First-principles data

compound, space group, case, functional, remark, calculated energy gap [eV]
Nb5W4Al, P4/mmm, "(101) surface, 12.7 Å film", HSE06 hybrid DFT, -, 0.00
Ni10HgAu, "C2/m, no. 12", -, HSE06 hybrid DFT, doubtful: the cell isn't fully relaxed, 0.00
(11-20) TaWMo2C4 surface, "P3m1, no. 156", 4.4 Å film, DFT (PBEsol), -, 0.00
K2BC3N3, Fdd2, "(010) surface, 6.6 Å film", HSE06 hybrid DFT, -, 3.17